Relaxed structures from a DFT study of an extra Cl atom in amorphous Ta75Si25

They can include metastable forms, forms that only their symmetry keeps from distorting, and reference structures, such as a clean host or a free molecule. Many lattices were held, and may come from another functional. Learned potentials proposed many of the starting structures, and made any amorphous part.

A cell of the glass with one added Cl atom (1 Cl, 25 Si and 75 Ta atoms), relaxed in r2SCAN:
101
Lattice="11.7018 0.0509 0.033 0.0524 11.8795 -0.1549 0.0321 -0.152 12.2446" pbc="T T T"
Ta 2.419 4.572 -0.007
Ta 8.611 0.039 0.162
Si 0.264 2.726 0.174
Ta 3.983 10.362 0.261
Si 6.531 10.609 0.485
Ta 5.27 4.488 0.589
Ta 5.852 8.073 0.745
Ta 11.601 7.997 1.048
Ta 1.722 0.655 1.15
Ta 5.406 1.047 1.164
Ta 2.909 7.367 1.338
Ta 8.511 9.133 1.425
Ta 10.02 4.659 1.523
Si 3.504 2.844 1.582
Ta 11.073 10.686 1.699
Si 0.777 5.575 1.839
Ta 10.427 1.39 1.869
Ta 7.735 2.654 1.975
Ta 7.487 5.922 1.977
Ta 2.204 9.888 2.509
Si 5.047 6.38 2.556
Ta 0.897 2.948 2.683
Ta 5.136 10.457 2.699
Ta 7.952 11.442 2.724
Ta 9.91 7.213 3.152
Ta 3.405 0.984 3.326
Ta 3.006 5.028 3.255
Ta 5.57 3.63 3.476
Si 5.989 1.058 3.604
Si 9.916 3.142 3.568
Ta 1.326 7.308 3.647
Ta 6.961 8.194 3.56
Si 11.58 9.506 3.992
Ta 0.899 0.035 4.053
Ta 4.046 8.269 4.199
Si 10.003 0.041 4.274
Ta 0.042 4.939 4.293
Ta 8.201 4.791 4.451
Ta 8.011 1.865 4.837
Ta 8.948 9.65 4.842
Si 3.464 10.911 4.859
Ta 2.197 2.865 5.074
Ta 5.743 6.141 5.081
Ta 6.251 10.983 5.274
Ta 11.109 1.934 5.565
Si 8.576 7.114 5.552
Si 4.223 4.213 5.682
Ta 11.164 7.689 5.725
Ta 4.64 1.496 5.823
Ta 2.504 6.08 5.946
Ta 1.848 9.263 5.958
Cl 10.335 4.335 6.208
Ta 11.281 10.848 6.342
Ta 6.519 8.462 6.372
Ta 6.467 3.624 6.628
Ta 1.883 0.793 6.841
Si 4.079 7.924 6.822
Ta 8.936 0.279 6.899
Ta 0.809 3.63 7.243
Ta 4.312 10.466 7.376
Si 0.742 6.508 7.648
Ta 9.194 8.699 7.557
Ta 7.406 5.916 7.704
Ta 8.936 3.051 7.85
Ta 6.259 1.167 7.912
Ta 10.094 6.005 7.898
Si 0.106 8.86 7.923
Ta 3.574 3.203 8.013
Ta 7.244 10.478 8.009
Ta 4.758 5.762 8.1
Ta 11.107 1.201 8.483
Ta 1.474 10.893 8.731
Ta 2.452 8.003 8.805
Si 3.633 0.734 8.861
Ta 5.689 8.365 9.113
Ta 10.337 10.505 9.328
Si 11.123 3.689 9.36
Ta 1.891 5.156 9.415
Ta 6.581 3.444 9.621
Si 8.429 7.341 9.558
Ta 8.402 0.675 9.682
Ta 1.511 2.141 9.988
Si 3.682 9.845 9.981
Ta 9.109 5.004 10.124
Ta 11.057 7.619 10.079
Si 4.322 4.616 10.36
Ta 5.76 11.579 10.401
Ta 7.903 9.466 10.725
Ta 6.569 6.095 10.809
Si 2.538 -0.018 11.034
Ta 4.029 7.233 10.999
Ta 4.23 2.086 11.126
Ta 9.657 2.508 11.279
Si 1.544 6.952 11.296
Ta 11.423 0.208 11.417
Ta 11.593 5.019 11.511
Ta 1.369 9.593 11.554
Si 6.963 1.909 11.681
Si 10.324 9.545 11.749
Ta 9.112 6.906 12.136
Si 7.867 4.247 12.183

A cell of the glass after its guest was taken out (25 Si and 75 Ta atoms), relaxed in r2SCAN:
100
Lattice="11.7018 0.0509 0.033 0.0524 11.8795 -0.1549 0.0321 -0.152 12.2446" pbc="T T T"
Ta 2.435 4.652 0.04
Si 0.291 2.709 0.149
Ta 8.605 0.072 0.197
Ta 4.048 10.31 0.175
Ta 5.333 4.494 0.579
Si 6.538 10.653 0.582
Ta 5.868 8.08 0.773
Ta 11.592 8.006 1.063
Ta 1.722 0.646 1.157
Ta 5.402 1.097 1.162
Ta 2.904 7.383 1.378
Ta 8.524 9.12 1.456
Si 3.514 2.896 1.582
Ta 10.029 4.63 1.586
Ta 11.07 10.707 1.707
Ta 10.434 1.409 1.814
Si 0.736 5.606 1.94
Ta 7.506 5.931 1.949
Ta 7.772 2.704 1.952
Ta 2.196 9.92 2.535
Si 5.062 6.391 2.594
Ta 0.92 2.953 2.66
Ta 5.069 10.534 2.697
Ta 7.936 11.449 2.768
Ta 9.978 7.136 3.151
Ta 3.381 1.051 3.329
Ta 2.997 5.074 3.337
Ta 5.573 3.689 3.511
Si 5.986 1.108 3.604
Si 9.96 3.11 3.592
Ta 6.928 8.265 3.577
Ta 1.362 7.339 3.712
Si 11.612 9.503 3.974
Ta 0.879 0.084 4.085
Si 9.978 0.112 4.294
Ta 4.115 8.362 4.261
Ta 8.324 4.73 4.513
Ta 11.71 4.896 4.451
Ta 9.022 9.619 4.837
Ta 7.955 1.899 4.928
Si 3.469 10.98 4.869
Ta 2.16 2.883 5.11
Ta 5.753 6.185 5.13
Ta 6.266 10.978 5.253
Si 8.533 7.123 5.45
Ta 10.994 2.052 5.641
Si 4.185 4.278 5.719
Ta 11.216 7.673 5.743
Ta 4.656 1.536 5.829
Ta 1.862 9.318 5.915
Ta 2.32 6.028 6.187
Ta 11.287 10.864 6.322
Ta 6.528 8.449 6.426
Ta 6.481 3.69 6.637
Ta 10.062 5.255 6.674
Ta 1.888 0.8 6.841
Ta 8.905 0.177 6.89
Si 4.029 7.903 6.851
Ta 0.802 3.597 7.236
Ta 4.348 10.458 7.356
Ta 9.294 8.575 7.464
Ta 7.532 5.951 7.661
Ta 9.001 2.957 7.837
Ta 6.311 1.18 7.858
Si 0.289 6.303 7.904
Si 0.129 8.866 7.897
Ta 3.613 3.206 8.028
Ta 4.803 5.776 8.133
Ta 7.268 10.388 8.093
Ta 11.106 1.157 8.51
Ta 1.448 10.902 8.726
Si 3.667 0.733 8.848
Ta 2.327 7.895 8.8
Ta 5.633 8.379 9.17
Si 11.157 3.696 9.321
Ta 10.261 10.44 9.311
Ta 1.944 5.137 9.452
Si 8.37 7.469 9.532
Ta 6.653 3.506 9.622
Ta 8.402 0.654 9.689
Ta 9.189 5.128 9.905
Si 3.599 9.803 9.933
Ta 1.525 2.137 9.995
Ta 11.063 7.623 10.123
Si 4.363 4.63 10.374
Ta 5.749 11.585 10.415
Ta 6.617 6.138 10.805
Ta 7.803 9.481 10.843
Si 2.56 -0.031 11.037
Ta 4.011 7.221 11.027
Ta 4.235 2.118 11.109
Ta 9.687 2.548 11.216
Si 1.527 6.933 11.319
Ta 11.401 0.198 11.393
Ta 11.575 4.995 11.53
Ta 1.35 9.577 11.567
Si 6.983 1.95 11.671
Si 10.305 9.559 11.758
Si 7.965 4.318 12.097
Ta 9.127 6.903 12.099

A cell of the glass with one added Cl atom (1 Cl, 25 Si and 75 Ta atoms), relaxed in r2SCAN:
101
Lattice="12.0895 0.1548 -0.0631 0.1546 11.7384 -0.2216 -0.0629 -0.2178 12.0149" pbc="T T T"
Ta 10.776 3.797 -0.036
Si 10.478 9.862 0.154
Ta 8.28 11.341 0.172
Ta 10.684 0.848 0.479
Ta 2.929 8.158 0.48
Ta 0.941 2.125 0.59
Ta 10.668 7.259 0.715
Ta 1.014 10.503 0.674
Ta 5.379 0.804 0.907
Ta 1.139 5.429 1.072
Ta 7.995 8.125 1.301
Si 4.027 10.358 1.281
Ta 8.355 2.661 1.351
Ta 3.546 3.524 1.397
Si 4.087 6.022 1.515
Ta 6.606 5.385 1.696
Si 6.549 10.343 1.802
Si 0.801 8.088 1.949
Ta 2.765 0.881 2.101
Si 5.944 2.967 2.211
Si 11.651 3.731 2.402
Ta 9.409 5.249 2.39
Ta 5.184 8.205 2.529
Si 9.441 0.261 2.712
Ta 11.054 9.862 2.795
Ta 12.014 1.059 3.126
Si 9.662 7.69 3.235
Ta 2.033 10.208 3.159
Ta 7.075 0.85 3.345
Ta 2.608 6.856 3.278
Ta 1.929 3.621 3.422
Ta 11.943 6.37 3.472
Ta 4.851 11.014 3.664
Ta 9.693 2.612 3.934
Ta 7.303 6.891 3.933
Ta 8.01 9.802 3.888
Ta 4.645 4.665 3.958
Ta 4.548 1.981 4.168
Ta 7.371 3.953 4.166
Si 3.654 8.883 4.612
Ta 2.096 0.95 4.877
Si 4.804 6.895 4.919
Ta 1.12 8.388 5.038
Si 0.232 10.844 4.986
Ta 11.853 4.029 5.075
Ta 9.631 0.025 5.332
Ta 9.44 5.678 5.391
Ta 10.525 8.927 5.413
Si 7.806 1.845 5.587
Ta 2.01 5.75 5.664
Ta 5.984 9.004 5.754
Ta 6.319 11.687 5.862
Si 11.689 6.673 6.045
Ta 2.665 3.173 6.16
Si 8.241 7.778 6.301
Ta 2.691 10.521 6.276
Ta 11.944 1.6 6.425
Ta 6.649 5.738 6.441
Ta 5.725 2.948 6.606
Si 4.224 5.067 6.734
Ta 9.456 3.115 7.003
Si 4.016 1.002 7.054
Ta 3.821 7.808 7.184
Ta 8.48 10.127 7.287
Ta 11.996 10.516 7.568
Si 10.047 0.606 7.846
Ta 11.528 4.832 7.792
Ta 1.014 7.684 7.982
Ta 10.296 7.982 8.041
Ta 7.606 0.947 8.157
Si 1.21 2.901 8.195
Ta 8.7 5.807 8.3
Ta 4.985 10.37 8.293
Ta 2.321 5.352 8.483
Ta 6.695 8.169 8.463
Si 2.316 9.821 8.724
Ta 3.879 3.147 8.89
Ta 7.052 3.471 8.931
Ta 2.241 0.738 8.996
Ta 5.269 5.595 8.979
Ta 11.425 1.94 9.544
Si 9.626 3.795 9.603
Si 7.391 10.632 9.675
Ta 10.056 10.9 9.804
Ta 5.378 0.921 9.918
Ta 3.605 7.92 9.866
Cl 7.293 6.502 10.088
Ta 11.095 6.023 10.192
Ta 0.168 8.757 10.393
Si 0.581 11.433 10.375
Ta 8.878 8.34 10.534
Ta 1.35 3.706 10.586
Si 1.456 6.527 10.709
Ta 8.248 1.714 10.781
Ta 3.153 10.868 10.956
Ta 3.584 5.146 11.126
Si 3.332 1.844 11.263
Ta 5.692 9.557 11.345
Ta 5.785 3.271 11.51
Ta 8.454 5.115 11.639
Ta 5.637 6.818 11.731

A cell of the glass with one added Cl atom (1 Cl, 25 Si and 75 Ta atoms), relaxed in r2SCAN:
101
Lattice="12.0895 0.1548 -0.0631 0.1546 11.7384 -0.2216 -0.0629 -0.2178 12.0149" pbc="T T T"
Ta 10.799 3.637 -0.102
Cl 9.221 6.771 -0.132
Ta 8.113 11.46 0.058
Si 10.303 10.009 0.228
Ta 10.621 0.877 0.541
Si 4.943 7.4 0.513
Ta 2.601 8.354 0.477
Ta 0.927 2.075 0.566
Ta 11.339 7.748 0.671
Ta 0.849 10.484 0.776
Ta 5.225 0.81 1.019
Ta 0.943 5.331 1.039
Ta 8.173 2.605 1.325
Ta 7.883 8.299 1.344
Si 3.978 10.377 1.345
Ta 3.484 3.636 1.376
Ta 6.253 5.452 1.634
Si 6.562 10.472 1.85
Ta 2.7 0.919 2.163
Si 5.83 3.003 2.249
Si 11.596 3.698 2.393
Ta 9.334 5.131 2.354
Si 1.088 8.03 2.411
Ta 3.218 6.388 2.554
Si 9.386 0.154 2.739
Ta 5.252 8.453 2.741
Ta 11.116 9.812 2.881
Ta 11.966 1.046 3.188
Si 9.664 7.664 3.195
Ta 2.043 10.307 3.249
Ta 7.069 0.916 3.368
Ta 1.889 3.595 3.415
Ta 11.909 6.328 3.469
Ta 4.783 11.011 3.739
Ta 9.648 2.612 3.884
Ta 7.299 6.868 3.893
Ta 7.953 9.799 3.93
Ta 4.583 4.508 4.148
Ta 4.473 1.923 4.184
Ta 7.348 3.939 4.155
Si 3.547 8.742 4.663
Si 4.781 6.832 4.856
Ta 2.029 0.947 4.975
Ta 1.084 8.351 5.041
Ta 11.818 3.995 5.067
Si 0.196 10.833 5.071
Ta 9.73 11.755 5.173
Ta 9.402 5.649 5.358
Ta 10.498 8.877 5.442
Ta 2.068 5.823 5.489
Si 7.775 1.856 5.596
Ta 5.921 8.938 5.793
Ta 6.329 11.641 5.811
Si 11.693 6.624 6.034
Ta 2.575 3.224 6.187
Si 8.194 7.749 6.338
Ta 2.7 10.482 6.325
Ta 11.885 1.631 6.5
Ta 6.612 5.742 6.451
Ta 5.712 2.997 6.585
Si 4.16 5.082 6.753
Si 3.998 1.011 6.959
Ta 9.383 3.132 7.01
Ta 3.736 7.757 7.188
Ta 8.498 10.113 7.292
Ta 11.987 10.547 7.616
Ta 11.624 4.795 7.777
Si 9.927 0.649 7.928
Ta 1 7.684 7.926
Ta 7.377 0.903 8.066
Ta 10.281 7.919 8.083
Si 1.285 2.861 8.289
Ta 4.983 10.408 8.347
Ta 8.529 5.876 8.435
Ta 2.311 5.334 8.566
Ta 6.642 8.075 8.58
Si 2.369 9.721 8.777
Ta 3.931 3.05 8.94
Ta 2.288 0.663 9.032
Ta 7.035 3.564 9.036
Ta 5.21 5.543 8.96
Si 9.74 3.862 9.468
Ta 11.476 1.913 9.553
Si 7.364 10.588 9.621
Ta 10.086 10.891 9.806
Ta 3.815 7.874 10.008
Ta 5.48 0.798 10.23
Ta 11.119 6.011 10.219
Ta 8.611 1.645 10.399
Ta 8.796 8.548 10.432
Ta 0.088 8.802 10.395
Si 0.573 11.425 10.434
Ta 1.456 3.736 10.666
Si 1.433 6.556 10.772
Ta 6.656 6.579 10.927
Ta 3.101 10.828 11.033
Si 3.296 1.763 11.315
Ta 3.644 5.322 11.396
Ta 5.771 9.469 11.412
Ta 5.664 3.224 11.545
Ta 8.245 4.376 11.482

A cell of the glass with one added Cl atom (1 Cl, 25 Si and 75 Ta atoms), relaxed in r2SCAN:
101
Lattice="11.9654 -0.1192 0.183 -0.1213 11.8921 0.0737 0.1848 0.0746 11.9738" pbc="T T T"
Si 1.225 1.329 0.273
Ta 10.215 4.471 0.332
Ta 2.104 10.681 0.269
Ta 6.713 9.222 0.715
Si 9.159 9.653 0.718
Ta 5.042 11.255 0.716
Ta 5.666 6.329 0.762
Ta 6.413 1.835 0.927
Si 9.089 1.809 0.937
Ta 8.683 6.945 0.93
Ta 1.597 3.796 1.037
Ta 10.852 11.726 1.076
Ta 7.64 4.143 1.311
Ta 3.924 8.684 1.496
Ta 4.547 4.011 1.789
Ta 11.486 6.572 1.756
Ta 3.606 1.312 1.984
Ta 11.278 2.521 2.204
Ta 2.567 6.174 2.254
Ta 1.19 8.85 2.28
Ta 7.999 11.34 2.38
Si 3.034 10.691 2.804
Ta 1.015 0.471 2.853
Si 6.982 7.854 2.869
Ta 10.561 9.395 2.871
Si 5.963 0.647 3.065
Si 4.787 6.949 3.183
Si 9.213 7.18 3.443
Ta 8.334 2.095 3.488
Ta 5.69 9.974 3.472
Ta 6.789 5.354 3.632
Ta 9.687 4.704 3.666
Ta 0.46 4.911 3.711
Ta 2.38 2.978 3.754
Ta 10.259 -0.026 4.23
Ta 5.476 2.91 4.194
Ta 3.887 0.36 4.673
Ta 3.727 5.21 4.729
Si 1.636 6.983 4.726
Ta 3.372 8.774 4.671
Ta 1.049 10.279 4.705
Ta 8.322 9.355 4.784
Ta 11.64 2.462 5.004
Ta 11.1 7.065 5.206
Ta 7.141 0.105 5.29
Cl 10.753 9.585 5.365
Si 1.51 0.919 5.455
Si 7.905 3.866 5.453
Ta 5.794 7.583 5.514
Ta 8.305 6.438 5.922
Si 4.954 10.292 5.961
Ta 9.412 1.839 6.244
Ta 3.358 2.609 6.5
Ta 10.43 4.491 6.518
Si 6.258 2.332 6.636
Ta 1.351 4.896 6.568
Ta 5.723 4.888 6.602
Si 3.422 6.83 6.763
Si 9.058 11.249 6.812
Ta 1.21 8.508 6.996
Ta 7.137 9.71 7.182
Ta 2.56 11.151 7.221
Ta 11.643 11.196 7.184
Ta 9.891 8.649 7.452
Ta 5.195 0.163 7.693
Ta 0.458 2.036 7.69
Si 11.668 6.478 7.825
Ta 7.941 4.137 8.095
Si 3.51 4.651 8.101
Ta 4.292 8.92 8.054
Ta 7.674 0.934 8.338
Ta 7.038 7.362 8.305
Si 9.364 6.322 8.446
Si 2.971 1.36 8.739
Si 9.92 2.399 8.661
Ta 5.211 2.891 9.01
Ta 2.03 6.527 9.103
Si 11.409 9.595 9.263
Ta 9.958 11.73 9.287
Ta 11.035 4.513 9.422
Ta 5.297 5.916 9.514
Ta 1.885 9.357 9.603
Ta 1.807 3.414 9.655
Ta 6.515 10.216 9.85
Ta 0.947 0.085 9.922
Ta 3.844 11.25 10.064
Ta 8.983 8.84 10.19
Si 6.175 0.869 10.459
Ta 11.198 7.114 10.47
Ta 8.327 2.768 10.658
Ta 8.277 5.597 10.661
Si 6.8 7.691 10.777
Ta 4.324 8.483 10.757
Ta 11.226 2.098 11.04
Si 0.754 5.331 11.138
Ta 3.494 5.05 11.237
Ta 3.891 2.054 11.335
Si 6.017 4.092 11.362
Ta 8.318 11.818 11.484
Ta 1.921 7.601 11.867
Ta 11.701 9.386 11.873

A cell of the glass with one added Cl atom (1 Cl, 25 Si and 75 Ta atoms), relaxed in r2SCAN:
101
Lattice="11.9654 -0.1192 0.183 -0.1213 11.8921 0.0737 0.1848 0.0746 11.9738" pbc="T T T"
Si 1.165 1.324 0.219
Ta 2.103 10.701 0.234
Ta 10.192 4.434 0.312
Ta 5.166 6.318 0.456
Si 9.151 9.719 0.636
Ta 5.089 11.189 0.645
Ta 9.277 7.079 0.782
Ta 6.731 9.033 0.84
Ta 6.39 1.833 0.939
Si 9.046 1.835 0.93
Ta 10.821 11.71 1.033
Ta 1.588 3.744 1.05
Ta 7.543 4.231 1.278
Ta 3.884 8.755 1.474
Ta 4.457 3.917 1.689
Ta 11.641 6.468 1.755
Cl 7.126 6.684 1.81
Ta 3.603 1.303 1.97
Ta 11.267 2.491 2.192
Ta 2.693 6.178 2.233
Ta 1.16 8.912 2.228
Ta 7.952 11.249 2.367
Ta 1.01 0.518 2.809
Ta 10.467 9.315 2.839
Si 3.021 10.725 2.789
Si 5.935 0.574 3.046
Si 4.864 7.269 3.233
Ta 8.287 2.052 3.46
Si 9.285 7.107 3.463
Ta 5.683 9.889 3.505
Ta 9.667 4.614 3.676
Ta 0.439 4.857 3.719
Ta 2.356 2.993 3.76
Ta 6.586 5.326 3.777
Ta 5.428 2.864 4.152
Ta 10.175 11.808 4.24
Si 1.572 6.981 4.6
Ta 1.055 10.378 4.644
Ta 3.87 0.367 4.665
Ta 3.707 5.293 4.66
Ta 3.268 8.795 4.694
Ta 8.331 9.25 4.693
Ta 11.578 2.422 5.013
Ta 11.073 7.011 5.242
Ta 7.128 0.063 5.281
Si 1.503 0.957 5.441
Si 7.851 3.812 5.447
Si 10.765 9.552 5.424
Ta 5.663 7.551 5.638
Ta 8.252 6.384 5.872
Si 4.895 10.278 5.947
Ta 9.348 1.742 6.224
Ta 3.343 2.62 6.484
Ta 10.379 4.426 6.54
Ta 1.334 4.879 6.524
Si 6.203 2.283 6.618
Ta 5.638 4.818 6.587
Si 9.123 11.075 6.639
Si 3.262 6.835 6.732
Ta 1.011 8.595 6.862
Ta 7.088 9.693 7.12
Ta 2.515 11.154 7.193
Ta 11.62 11.24 7.176
Ta 9.781 8.631 7.508
Ta 5.146 0.136 7.666
Ta 0.39 2.051 7.674
Si 11.635 6.44 7.81
Ta 4.189 8.89 8.022
Ta 7.861 4.094 8.106
Si 3.41 4.603 8.151
Ta 7.023 7.34 8.244
Ta 7.613 0.861 8.32
Si 9.325 6.243 8.399
Si 9.848 2.367 8.63
Si 2.91 1.358 8.707
Ta 5.148 2.854 9.001
Ta 1.974 6.545 9.045
Si 11.35 9.591 9.265
Ta 9.883 11.695 9.27
Ta 10.973 4.474 9.423
Ta 5.236 5.922 9.384
Ta 1.827 9.345 9.565
Ta 1.692 3.348 9.695
Ta 6.475 10.23 9.846
Ta 0.905 0.064 9.901
Ta 3.798 11.263 10.022
Ta 8.928 8.812 10.18
Ta 11.168 7.085 10.428
Si 6.135 0.889 10.455
Ta 8.272 2.795 10.65
Ta 8.249 5.652 10.649
Si 6.689 7.721 10.687
Ta 4.284 8.589 10.738
Ta 11.126 2.045 11.014
Ta 3.429 4.942 11.058
Si 0.747 5.342 11.136
Ta 3.834 1.959 11.316
Si 5.958 4.068 11.29
Ta 8.243 11.839 11.477
Ta 2.005 7.547 11.86
Ta 11.72 9.314 11.888

A cell of the glass after its guest was taken out (25 Si and 75 Ta atoms), relaxed in r2SCAN:
100
Lattice="11.9654 -0.1192 0.183 -0.1213 11.8921 0.0737 0.1848 0.0746 11.9738" pbc="T T T"
Si 1.183 1.335 0.225
Ta 2.068 10.675 0.222
Ta 10.134 4.425 0.283
Ta 5.077 11.143 0.634
Ta 5.539 6.239 0.676
Si 9.096 9.601 0.711
Ta 6.393 1.753 0.906
Si 9.06 1.77 0.925
Ta 8.681 6.834 0.891
Ta 1.601 3.79 1.041
Ta 6.678 8.965 1.054
Ta 10.831 11.685 1.069
Ta 7.527 4.112 1.317
Ta 3.841 8.735 1.45
Ta 4.506 3.944 1.705
Ta 11.48 6.492 1.717
Ta 3.617 1.317 1.958
Ta 11.271 2.506 2.168
Ta 1.127 8.884 2.242
Ta 2.7 6.227 2.253
Ta 7.955 11.274 2.396
Ta 1.026 0.542 2.808
Si 3.012 10.726 2.777
Ta 10.479 9.323 2.887
Si 5.94 0.625 3.073
Si 5.061 7.324 3.092
Si 9.059 7.14 3.404
Ta 8.304 2.053 3.474
Ta 5.659 9.956 3.54
Ta 9.677 4.698 3.582
Ta 0.446 4.899 3.641
Ta 6.81 5.534 3.572
Ta 2.388 3.035 3.764
Ta 5.491 2.949 4.118
Ta 10.212 11.802 4.241
Ta 3.799 5.331 4.612
Ta 3.307 8.749 4.614
Ta 1.066 10.393 4.644
Ta 3.87 0.395 4.663
Si 1.591 6.944 4.656
Ta 8.3 9.262 4.69
Ta 11.574 2.446 4.977
Ta 11.025 7.037 5.125
Ta 7.124 0.057 5.288
Si 1.503 0.987 5.441
Si 7.846 3.895 5.384
Si 10.769 9.551 5.456
Ta 5.678 7.545 5.607
Ta 8.252 6.453 5.91
Si 4.854 10.279 5.965
Ta 9.306 1.783 6.189
Ta 3.363 2.65 6.484
Ta 10.386 4.442 6.495
Ta 1.323 4.864 6.54
Si 6.229 2.308 6.587
Ta 5.652 4.852 6.566
Si 9.124 11.085 6.646
Si 3.251 6.843 6.702
Ta 0.998 8.587 6.821
Ta 7.071 9.684 7.128
Ta 2.504 11.174 7.205
Ta 11.636 11.243 7.187
Ta 9.766 8.623 7.526
Ta 5.154 0.144 7.681
Ta 0.423 2.062 7.67
Si 11.605 6.462 7.777
Ta 4.195 8.878 8.034
Ta 7.887 4.08 8.06
Si 3.452 4.659 8.145
Ta 7.628 0.881 8.307
Ta 6.987 7.375 8.33
Si 9.303 6.252 8.418
Si 9.873 2.365 8.603
Si 2.929 1.36 8.716
Ta 5.172 2.875 8.98
Ta 1.949 6.538 9.064
Si 11.337 9.592 9.27
Ta 9.885 11.698 9.26
Ta 10.983 4.479 9.403
Ta 5.291 5.898 9.488
Ta 1.818 9.324 9.544
Ta 1.739 3.384 9.658
Ta 0.905 0.066 9.9
Ta 6.47 10.183 9.853
Ta 3.792 11.216 10.03
Ta 8.946 8.822 10.241
Si 6.143 0.836 10.424
Ta 11.139 7.071 10.448
Ta 8.296 2.713 10.632
Ta 8.207 5.55 10.638
Ta 4.285 8.472 10.726
Si 6.772 7.703 10.843
Ta 11.163 2.051 11.014
Si 0.714 5.313 11.131
Ta 3.467 4.995 11.151
Ta 3.863 1.981 11.291
Si 5.987 4.019 11.305
Ta 8.266 11.759 11.477
Ta 1.898 7.554 11.861
Ta 11.66 9.34 11.874
